First-principles data

With r2SCAN meta-GGA, we obtain for monoclinic ZrSi₂O₆ in C2/m an E_form of -3.12 eV atom⁻¹.
Calculations on Pt2B in P63/mmc with r2SCAN meta-GGA yield an E_form of -0.20 eV atom⁻¹.
Calculations on rhombohedral Sr₂OS in R-3m with RPA@r²SCAN yield an E_form of -2.68 eV atom⁻¹.
With SOGGA, we obtain for monoclinic ScYO₄ in Cm (remark: doubtful: it includes the strain energy of another functional's geometry) an E_form of -2.97 eV atom⁻¹.